compound & symmetry & theory & theoretical energy gap [eV] \\
\hline
FeF$_3$·2H$_2$O & C2/m, monoclinic & HSE06+D3 & 5.03 \\